Simulation summary

formula	symmetry	case	theory	remark	result
MgZnO2	Pmn21	-	DFT-r2SCAN	-	isotropic shear modulus μ (Hill approximation) 46.57 GPa; aggregate Young's modulus Y (VRH) 125.5 GPa
CdO	Fm-3m	-	optB88-vdW	doubtful	density of electronic states g(E) within roughly 0.2 eV on either side of the Fermi level 0.043 states/eV per atom
Ga3Al3NP5	Cm, no. 8	+2% uniaxial strain along [010]	MACE-MPA-0+D3(BJ) (machine-learned potential)	-	strain-induced change in total energy 2.501 meV per atom; axial stress under uniaxial loading (tensile positive) 2.140 GPa
magnesium iron boride Mg3FeB8	Cmmm, no. 65	-	DFT-PBE	-	magnetic moment 0.11 μB/atom
tantalum niobium tungsten oxide TaNbW2O8	Pm, no. 6	+2% uniaxial strain along [001]	DFT-r2SCAN	-	density of electronic states g(E) within roughly 0.4 eV on either side of the Fermi level 0.357 states/eV per atom; strain-induced change in total energy 2.714 meV per atom; axial stress under uniaxial loading (tensile positive) 3.974 GPa
calcium bismuth tantalum oxide Ca2BiTaO6	I4/m, no. 87	at 2 GPa	MACE-MPA-0 (machine-learned potential)	-	volume 14.3 Å^3/atom
TeSO6	R-3	at 1.5 GPa	TPSS	-	computed Eg^dir 1.538 eV
cobalt platinum nickel silicide Co2PtNiSi4	Pm, no. 6	+2.25% shear strain between [100] and [010]	DFT-PBE	-	⟨dNN⟩ 2.297 Å; shortest Pt–X distance (X in the first shell) 2.398 Å; maximum first-shell bond length around platinum 2.856 Å
Cd4P6ICl	C2, no. 5	-1.6% biaxial strain in the (010) plane	DFT-PBE	-	computed Eg^dir 1.549 eV
iron silver antimonide Fe3Ag3Sb2	P4mm, no. 99	-	DFT-r2SCAN	doubtful: it includes the strain energy of another functional's geometry	formation enthalpy 0.20 eV atom⁻¹
VNbS2Se2	P3m1, no. 156	-	DFT-PBE	-	density of electronic states g(E) within roughly 0.2 eV on either side of the Fermi level 0.606 states/eV per atom; spin polarization around the Fermi energy -16.57 %; maximum atom-resolved spin moment 0.908 μB
In2AlAs2Sb	P3m1, no. 156	-	DFT-r2SCAN	-	formation enthalpy -0.33 eV atom⁻¹
Ga3Al3AsP5	P1, no. 1	at 0.5 GPa	SevenNet-l3i5 (machine-learned potential)	-	volume 21.1 Å^3/atom
lead zirconium ruthenium oxide Pb2ZrRuO6	P4/mmm, no. 123	-	SevenNet-0 (machine-learned potential)	without LO-TO splitting	highest optical phonon frequency at Γ 636 cm⁻¹
indium aluminum oxide In3AlO6	R3, no. 146	-	SevenNet-l3i5+D3(BJ) (machine-learned potential)	-	isotropic shear modulus μ (Hill approximation) 74.19 GPa; aggregate Young's modulus Y (VRH) 194.5 GPa; C11 306.3 GPa; C12 151.2 GPa; C13 106.1 GPa; C33 230.4 GPa
NaCuCl2	R-3m	on the lattice of NaCuBr2	DFT-r2SCAN	doubtful	hole effective mass (harmonic mean over directions) 3.520 m₀